Calculated properties

crystal; space group; functional; result
Ba2Sr3InAl5; P-6m2; DFT-r2SCAN; ρλ along the worst axis 33.9 ×10⁻¹⁶ Ω m²
CaPtCuAl5; Imm2; DFT-r2SCAN; "elastic modulus c44 52.1 GPa; elastic modulus c55 55.2 GPa; elastic modulus c66 65.2 GPa"